Calculated properties

[r2SCAN+rVV10] NaZnI3 (C2/m): ⟨d⟩ from the Na site to its 3 NNs = 3.254 Å